Simulation summary

orthorhombic SbZn in Pbca by r2SCAN => density 6.36 g/cm³, energy above competing phases 1 meV/atom, cohesive energy 2.08 eV/atom [measured: density 6.383 g/cm³]
hexagonal HfNi<sub>2</sub>Sb in P6<sub>3</sub>/mmc by the Boltzmann equation for a metal (on r2SCAN's electron-phonon coupling, with PBEsol's spin-orbit correction) => mean free path of electrons at 300 K in r2SCAN, with any correction for spin-orbit coupling 4.3 nm, phonon-limited resistivity at 300 K in r2SCAN, with any correction for spin-orbit coupling 49.59 μΩ cm, resistivity at 300 K of a square wire 8 nm wide in r2SCAN, with any correction for spin-orbit coupling 52.9 μΩ cm, Drude lifetime of the electrons at 300 K in r2SCAN, with any correction for spin-orbit coupling 8.9 fs, ratio of the highest to the lowest resistivity by direction 3.54, phonon-limited resistivity at 300 K along the best direction 37.73 μΩ cm
rhombohedral Cu<sub>8</sub>LiSc<sub>3</sub> in R3m by r2SCAN => calculated band gap 0.0 eV
monoclinic Cd<sub>2</sub>MgTe<sub>3</sub> in Cc by r2SCAN => electron-phonon coupling λ with 0.1 holes per atom in r2SCAN 0.33, logarithmic mean energy of the phonons that couple with 0.1 holes per atom in r2SCAN 5.4 meV, superconducting temperature by anisotropic theory with 0.1 holes per atom in r2SCAN 0.0 K, superconducting temperature with 0.1 holes per atom in r2SCAN 0.0 K